Computed values

Crystal, Symmetry, System, Method, Remark, Result, measured
Mn-Pt compound MnPt, Amm2, -, DFT (r2SCAN), not the ground state, DOS within ~0.2 eV of E_F 0.560 states/eV per atom; spin polarization near the Fermi level -37.57 %; largest local spin magnetic moment μ_spin 4.077 μ_B, "MnPt (P4/mmm): ordered moment 4.3 μB (for Mn, atomically ordered)"
hafnium zirconium platinum antimonide (Hf3Zr3PtSb2), P-62m, -, hybrid DFT (HSE06), -, DOS within ~0.2 eV of E_F 0.400 states/eV per atom, -
NbAu2Zn, Fm-3m, on the lattice of NbRh2Zn, DFT (r2SCAN), -, DOS within ~0.2 eV of E_F 0.493 states/eV per atom; Fermi velocity averaged over the Fermi surface 5.017 10⁵ m/s, -
Ir-Ni compound IrNi5, P-62m, (0001) plane strained biaxially by +0.75%, rMS-RPBEl, -, DOS within ~0.2 eV of E_F 1.301 states/eV per atom; spin polarization near the Fermi level -57.50 %; largest local spin magnetic moment μ_spin 0.805 μ_B, -
hafnium silver silicide (HfAgSi2), P4/nmm, -, hybrid DFT (HSE06), -, DOS within ~0.2 eV of E_F 0.375 states/eV per atom; G_VRH 76.04 GPa; E_Hill 190.7 GPa; C11 223.6 GPa; C12 116.2 GPa; C13 80.77 GPa, -
Sc3ZnN, Cmcm, -, DFT (r2SCAN), -, DOS within ~0.2 eV of E_F 0.868 states/eV per atom, -
BaMg2LaFe, P4/mmm, -, AM05, -, DOS within ~0.2 eV of E_F 0.892 states/eV per atom, -
Nb-Mo-Cr compound NbMo6Cr, Cmmm, -, optB88-vdW, -, DOS within ~0.2 eV of E_F 0.676 states/eV per atom, -
Mn-Ir compound Mn2Ir, Fd-3m, -, DFT (LDA), -, DOS within ~0.2 eV of E_F 1.427 states/eV per atom; spin polarization near the Fermi level 38.98 %; largest local spin magnetic moment μ_spin 0.719 μ_B, -
Ta-Ru-Co-Cu compound TaRuCoCu, Pmmm, -, hybrid DFT (HSE06), -, DOS within ~0.2 eV of E_F 0.369 states/eV per atom; spin polarization near the Fermi level 14.93 %; largest local spin magnetic moment μ_spin 1.783 μ_B, -
Pt-Au-Ag compound PtAuAg2, R-3m, uniaxially strained by +2.4% along [0001], BEEF-vdW, -, DOS within ~0.2 eV of E_F 0.347 states/eV per atom; Fermi velocity averaged over the Fermi surface 9.632 10⁵ m/s, -
Ca2Cd3Cu2, C2/m, -, DFT-PBEsol, -, DOS within ~0.2 eV of E_F 0.454 states/eV per atom, -
ordered Hf0.5Ti2.5Sn2, P4/m, (001) plane strained biaxially by -0.75%, r2SCAN-L, -, DOS within ~0.2 eV of E_F 0.894 states/eV per atom, -
LaY2Co4Sn2, C2/m, -, DFT-PBEsol, -, DOS within ~0.2 eV of E_F 0.887 states/eV per atom; spin polarization near the Fermi level -7.74 %; largest local spin magnetic moment μ_spin 0.654 μ_B, -
Hf4B2GeZn, P-6m2, keeping the Hf4C2GeZn lattice, r2SCAN+SOC, -, DOS within ~0.2 eV of E_F 0.504 states/eV per atom, -
Ti-Pt-Al compound Ti2PtAl3, Cmmm, shear strain of +3% between the [100] and [010] directions, TM, -, DOS within ~0.2 eV of E_F 0.673 states/eV per atom, -